First-principles data

formula, symmetry, case, method, result
Ti2W2CN, "I-4m2, No. 119", "(100) face, 6.3 Å slab", r²SCAN, mean nearest-neighbour (NN) spacing 2.053 Å; slab thickness between the outermost nuclei 4.663 Å; minimum nearest-neighbour distance 1.939 Å
barium palladium sulfide (BaPdS2), "Cmcm, No. 63", "(110) face, 11.3 Å slab", HSE, mean nearest-neighbour (NN) spacing 2.536 Å; slab thickness between the outermost nuclei 9.511 Å; minimum nearest-neighbour distance 2.331 Å
Hf-Ta-Mn compound HfTaMn2, "P4/mmm, No. 123", "(110) face, 4.3 Å slab", GGA-PBEsol, mean nearest-neighbour (NN) spacing 2.465 Å; slab thickness between the outermost nuclei 2.405 Å; minimum nearest-neighbour distance 2.420 Å
Fe-Co-Pt compound FeCo3Pt, "P2_1/m, No. 11", "(010) face, 3.6 Å slab", r²SCAN, mean nearest-neighbour (NN) spacing 2.392 Å; slab thickness between the outermost nuclei 1.926 Å; minimum nearest-neighbour distance 2.343 Å
Sc-Zr-Al compound Sc2ZrAl5, "I4/mmm, No. 139", "(100) face, 8.2 Å slab", r²SCAN, mean nearest-neighbour (NN) spacing 2.849 Å; slab thickness between the outermost nuclei 6.580 Å; minimum nearest-neighbour distance 2.804 Å
titanium chloride (TiCl3), "C2/c, No. 15", "two-dimensional crystal, N = 2 layers", r2SCAN+D3(BJ), mean nearest-neighbour (NN) spacing 2.413 Å; thickness between the outermost atoms 8.649 Å; mean interlayer distance 5.852 Å
francium rubidium bromide (Fr4RbBr5), "Immm, No. 71", "(010) face, 7.3 Å slab", HSE, mean nearest-neighbour (NN) spacing 3.587 Å; slab thickness between the outermost nuclei 4.097 Å; minimum nearest-neighbour distance 3.437 Å
scandium arsenide (Sc2As), "P4/nmm, No. 129", "(100) face, 11.8 Å slab", r²SCAN, mean nearest-neighbour (NN) spacing 2.762 Å; slab thickness between the outermost nuclei 10.57 Å; minimum nearest-neighbour distance 2.694 Å
TaVSi, Pnma, "(001) surface, 11.8 Å film", r²SCAN, mean nearest-neighbour (NN) spacing 2.487 Å; slab thickness between the outermost nuclei 10.21 Å; minimum nearest-neighbour distance 2.421 Å
Sc-Pt-Au-Zn compound Sc4PtAu2Zn, "R-3m, No. 166", "(11-20) face, 11.7 Å slab", r²SCAN, mean nearest-neighbour (NN) spacing 2.773 Å; slab thickness between the outermost nuclei 9.605 Å; minimum nearest-neighbour distance 2.667 Å
lanthanum cobalt nickel arsenide (LaCoNiAs2), "I-4m2, No. 119", "(100) face, 8.1 Å slab", GGA-PBEsol, mean nearest-neighbour (NN) spacing 2.414 Å; slab thickness between the outermost nuclei 6.625 Å; minimum nearest-neighbour distance 2.238 Å
Ir-Ni compound Ir2Ni, "Immm, No. 71", "(100) face, 12.1 Å slab", r²SCAN, mean nearest-neighbour (NN) spacing 2.565 Å; slab thickness between the outermost nuclei 10.53 Å; minimum nearest-neighbour distance 2.511 Å